Simulation summary

Formula & Space group & Theory & Remark & Formation energy from the elements [eV atom⁻¹] \\
\hline
Sc2RuFeO6 & C2/m & DFT-PBEsol & doubtful & -1.87 \\
tetragonal SrBaHf2O6 & P4/mmm, #123 & SevenNet-0+D3(BJ) (machine-learned potential) & - & -3.50 \\